According to ωB97X-D3(BJ), the gas-phase ligand exchange BBr3 + Al(CH3)3 → BBr2CH3 + Al(CH3)2Br has a B-Br distance (reacting bond in the first reactant) of 1.89 Å, a B-Br Mayer bond order (reacting bond in the first reactant) of 1.38, a Hirshfeld charge on the B in the first reactant of 0.09 e, a Al-C distance (reacting bond in the second reactant) of 1.96 Å, a Al-C Mayer bond order (reacting bond in the second reactant) of 1.05 and a Hirshfeld charge on the Al in the second reactant of 0.59 e.

According to ωB97X-D3(BJ), the gas-phase formation of BBr₂Cl and AlBrCl₂ from BBr₃ and AlCl₃ via ligand exchange has a B-Br distance (reacting bond in the first reactant) of 1.89 Å, a B-Br Mayer bond order (reacting bond in the first reactant) of 1.38, a Hirshfeld charge on the B in the first reactant of 0.09 e, a Al-Cl distance (reacting bond in the second reactant) of 2.07 Å, a Al-Cl Mayer bond order (reacting bond in the second reactant) of 1.27 and a Hirshfeld charge on the Al in the second reactant of 0.54 e.

According to ωB97X-D3(BJ), the gas-phase formation of BHBr₂ and SiH₃SiH₂Br from BBr₃ and Si₂H₆ via ligand exchange has a B-Br distance (reacting bond in the first reactant) of 1.89 Å, a B-Br Mayer bond order (reacting bond in the first reactant) of 1.38, a Hirshfeld charge on the B in the first reactant of 0.09 e, a Si-H distance (reacting bond in the second reactant) of 1.49 Å, a Si-H Mayer bond order (reacting bond in the second reactant) of 0.95 and a Hirshfeld charge on the Si at the reaction site in the second reactant of 0.2 e.

At the ωB97X-D3(BJ) level, the transition state of the gas-phase ligand exchange MoO2Br2 + BCl3 → MoO2BrCl + BBrCl2 (singlet path, step 2 of 2) shows a B-Br distance (bond that the reaction forms) of 2.00 Å and a B-Br Mayer bond order (bond that the reaction forms) of 1.00.

At the ωB97X-D3(BJ) level, a ligand-exchange intermediate for NbBr₅(g) + BH₃(g) → NbHBr₄(g) + BH₂Br(g) (S = 0, new bonds formed and old bonds not yet broken) shows a B-Br distance (bond that the reaction forms) of 2.09 Å and a B-Br Mayer bond order (bond that the reaction forms) of 0.73.

According to ωB97X-D3(BJ), the insertion BBr₃(g) + SiCl₂(g) → BBr₂SiBrCl₂(g) has a B-Br distance (reacting bond in the first reactant) of 1.89 Å, a B-Br Mayer bond order (reacting bond in the first reactant) of 1.38 and a Hirshfeld charge on the B in the first reactant of 0.09 e.